Computed values

formula, symmetry, system, theory, remark, ω_max(Γ) [cm^-1]
rhombohedral Al3O6Y, R-3, -, MACE-MPA-0 (machine-learned potential), without LO-TO splitting, 689
monoclinic Ni2Ta2Zn3, C2/m, -, MACE-MPA-0 (machine-learned potential), without LO-TO splitting, 277
K2CdSiS4, I-42m, -, PET-MAD-S 1.6 (machine-learned potential), without LO-TO splitting, 518
trigonal H6K2NiPd, P-3m1, -, DFT-PBEsol, without LO-TO splitting, 1515
tetragonal AuK3O2TeTl2, P-4m2, -, r2SCAN+D3(BJ)-ATM, without LO-TO splitting, 573
tetragonal Ag2In2Sn3, I4/mmm, -, DFT-PBEsol, without LO-TO splitting, 114
Co3AlS4, I-42m, -, MACE-MPA-0 (machine-learned potential), without LO-TO splitting, 417
orthorhombic CdHg4SeTe4, Imm2, -, DFT-PBEsol, without LO-TO splitting, 164
tetragonal Co2MnNi, I-4m2, -, DFT (LDA), without LO-TO splitting, 298
hexagonal Nb4Zn3, P6/mmm, -, DFT-PBEsol, without LO-TO splitting, 299
hexagonal Al3BRh6Y2, P-6m2, -, MACE-MPA-0 (machine-learned potential), without LO-TO splitting, 458
hexagonal Cs2NbS4V, P-6m2, -, DFT (r2SCAN), without LO-TO splitting, 397
Mg5S4Te, I-4, -, SevenNet-0 (machine-learned potential), without LO-TO splitting, 296
monoclinic Hf3N8Si3, C2, -, PET-OMAD-S+D3(BJ) (machine-learned potential), without LO-TO splitting, 949
Ta2Fe3Ni4, C2/m, -, SevenNet-l3i5 (machine-learned potential), without LO-TO splitting, 229
tetragonal AlPd6Te, P4/mmm, -, DFT-PBEsol, without LO-TO splitting, 246
rhombohedral Cd4Se2SnTe3, R-3m, -, PET-OMat-S (machine-learned potential), without LO-TO splitting, 134
Ti3HfC3, Cmcm, -, MACE-MPA-0 (machine-learned potential), without LO-TO splitting, 647
C3Cl3BrN2S3, P21/m, -, rVV10, without LO-TO splitting, 1366
tetragonal Au2InTi, P4/mmm, -, SevenNet-l3i5 (machine-learned potential), doubtful: it relaxed to a cell whose proportions differ from the given one's by over 8%; without LO-TO splitting, 251
Ca2InBi5, I4/mmm, -, PET-OMat-S (machine-learned potential), without LO-TO splitting, 137
tetragonal N8Ti3Y5, I4/mmm, "C2/m-ordered, unlike-pair fraction 58%", SevenNet-0 (machine-learned potential), without LO-TO splitting, 589
tetragonal AgNi2SbTe4, I-42m, -, DFT-PBEsol, without LO-TO splitting, 229
tetragonal STe6Zn7, I-4m2, -, PET-OMat-S (machine-learned potential), without LO-TO splitting, 255
hexagonal B2Fe3U, P6/mmm, +4.5% (0001) biaxial strain, DFT-PBEsol, without LO-TO splitting, 665
ScAgSe2, C2/m, -, DFT-PBEsol, without LO-TO splitting, 258
rhombohedral Li7O6V, R3, -, PET-OMat-S+D3(BJ) (machine-learned potential), without LO-TO splitting, 720
tetragonal Al5CoPt2, I4/mmm, -, MACE-MPA-0 (machine-learned potential), without LO-TO splitting, 370
trigonal HgPbS2, P3m1, -, PET-OMat-S (machine-learned potential), without LO-TO splitting, 272
orthorhombic Ag4Au3Sr2, Fmmm, -, DFT-PBEsol, without LO-TO splitting, 188
CFN, P4/nmm, -, PET-MAD-S 1.6+D3(BJ) (machine-learned potential), without LO-TO splitting, 2417
alpha-tetrathiafulvalene (C6H4S4), P21/c, at 2 GPa, rVV10, without LO-TO splitting, 3155